Computed values

Calculations on In_{Zn} in tetragonal Cu2GaTe4Zn (space group I-42m, #121) (1 in 4) with DFT (r2SCAN) yield a density of states within about 0.4 eV of the Fermi energy of 0.389 states/eV per atom.
Calculations on As substituting for Co in Ta2Co (space group I4/mcm) (1 in 8) with hybrid DFT (HSE06) yield a density of states within about 0.4 eV of the Fermi energy of 0.606 states/eV per atom.